Simulation summary

1. calcium silver mercury chloride CaAg2HgCl6 (R3): r²SCAN+rVV10 shifted to the HSE06 gap refractive index at 589 nm (across c) 1.98, refractive index at 589 nm (along c) 1.95
2. CCaCu2O9Ra4 (Amm2): r²SCAN shifted to the HSE06 gap (remark: Its Cu is formally divalent, but has no moment here. Opposed spins weren't tried, and may lie lower and have a far wider gap, so this state and its values may be false) refractive index at 589 nm (along a) 1.95, refractive index at 589 nm (along b) 2.06, refractive index at 589 nm (along c) 2.09